Calculated properties

According to r²SCAN, V_O–N complex near the a-SiO2/a-InGaZnO4 interface, model 2 (1.2 Å into the a-InGaZnO4 from interface 1) (remark: one site in one model; the defect moves or rebonds away from this site; a nearby site is lower; a lower state of another sort isn't counted; a lower structure may be missing; not checked against measurements) has a binding energy Eb referenced to an isolated N atom, positive for a bound state, for the Fermi level at the conduction band minimum of amorphous InGaZnO4 of 4.32 eV.

According to PBE0-D3(BJ) on r2SCAN+rVV10 geometries, the reaction Si-O + H2 → Si-H + H-O of one molecule with one Si-O bond in a-SiOₓ (x = 1.5, Si44O66 model) (at one Si–O bond (1.66 Å) chosen for its low-lying transition state, where the attacked Si has 3 O and 1 Si neighbors and the leaving O has 2 Si neighbors and a bond angle of 121°) (remark: the same calculation in r2SCAN+rVV10 missed its lab check on reaction energies; the glass is a bond-switching model) has an energy of the product minus that of the free molecule plus the empty glass of 1.09 eV.

At the rev-vdW-DF2 level, the transition state for diffusion of N into the stepped Rh(211) surface (1.4 N atoms/nm², between its most stable site up to 2.15 Å deep and that 2.15 to 4.3 Å deep) shows a perpendicular height of nitrogen measured from the outermost atoms of the clean surface of -3.26 Å, a N–Rh nearest-neighbour distance of 1.83 Å and a Bader charge of the nitrogen atom of -0.76 e.

At the GGA-PBEsol level, Eu-doped m-Hf0.5Zr0.5O2 (P21/c), 12.5 cat% Eu, with 3.12% compensating O vacancies (cell and ions relaxed to zero stress, single Hf14Zr14Eu4O62 SQS cell) shows an average clamped static dielectric constant of 19.4, a lowest principal clamped static permittivity ε^S of 16.6, a second-largest principal static permittivity at constant strain of 19.9 and a largest principal low-frequency dielectric constant, clamped (fixed strain) of 21.7.

At the ωB97M-V//r2SCAN+rVV10 level, the ligand transfer F* + Zn(CH3)2 → CH3* + ZnF(CH3), which hands CH3 to a top Hf atom (originally bonded to 5 F and 3 O) on fluorinated (-111) facet of m-HfO2 carrying 18.3 F per square nanometre (1.31 nm² surface cell) (remark: not checked against measurements; the starting site has a lower form; the surface is metastable, as it has a lower form) shows an E(most strongly bound state found) − E(separated reactants) of -0.76 eV and a reaction energy from the strongest-bound state located to the separated products of 1.94 eV.

At the r2SCAN+rVV10 level, a freestanding HfO2 membrane with (111) faces and 6 cation layers, derived from the polar oIII polymorph (Pca2_1) (polar axis c, 1 OH⁻ on the positive face and 1 H⁺ on the negative face, with 2 La for Hf and 1 O vacancy per 45 Å² cell, dopants in the middle layers) (remark: not checked against measurements; sensitive to the arrangement of H; its sign can depend on which middle layer the dopants took) shows a change in the vacuum level difference across the slab relative to the undoped slab (positively polarised face minus negatively polarised face) of -0.02 eV.

According to GGA-PBEsol, the band of the symmetric W-F stretch of F bonded to W (one mode per cell) at the reacting site after the step O-WF5* + H2O → O-WF4(OH)* + HF (earlier: WF6 binds at O-H and loses F as HF) on amorphous InGaZnO4 with 6.9 OH per nm² (1.2 nm² cell) (remark: not checked against measurements; one small patch, and a learned potential made the glass; the product may have lower forms; rough, from few k-points) has an infrared intensity per cell, sum of the two in-plane polarizations of 75 km/mol.

At the HSE06 on r2SCAN+rVV10 geometries level, ZnO (wurtzite), Cd content 25% of cation sites ((0001)-oriented film at -2% biaxial strain, single Zn36Cd12O48 special quasirandom structure, lowest unconstrained polarization-switching path found for 48 formula units) (remark: not checked against measurements) shows a barrier height for polarization switching of 58.4 meV per formula unit.

At the r2SCAN+rVV10 level, the reaction In(CH3)3(g) → In(CH3)2* + CH3* (dissociative adsorption) at the two atoms of one dimer (bare Si and bare Si) on otherwise hydrogen-terminated Si(001)-2×1 surface (2.36 nm² supercell) (remark: not checked against measurements) shows an initial-state adsorption energy ΔE_ads (negative if energetically favourable) of -0.89 eV and a reaction energy relative to the separated reactants of -3.26 eV.

At the HSE06 level, interstitial O in amorphous In-Ga-Zn oxide (In:Ga:Zn = 2:1:2) (at a site where it rests at charge 0 as a peroxide ion, with O bonded to Zn at 1.99 Å, Zn at 2.05 Å, and O bonded to Ga at 2.10 Å, In at 2.24 Å, Zn at 2.25 Å) (remark: a learned potential made the glass; not checked against measurements, and a related check on crystals missed; a single hole may be bound too weakly; one site in one model) shows a transition level ε(-/2-) measured down from the CBM of 1.52 eV and a transition level ε(-/2-) measured from the VBM of 0.72 eV.

At the r2SCAN+rVV10 level, a single Os adatom on Ag(111) (remark: this method missed its lab check on metal adatoms) shows an adsorption energy referenced to the isolated gas-phase atom (negative if bound) of -2.938 eV.

At the CCSD(T)//ωB97X-D3(BJ) level, the gas-phase formation of Ta(CH3S)(CH3)2Cl2 and CH4 from Ta(CH3)3Cl2 and CH3SH by protonolysis (remark: the same calculation in ωB97M-V missed its lab check on transition metals' reaction enthalpies) shows a ΔrH(298 K) of -109.4 kJ mol⁻¹.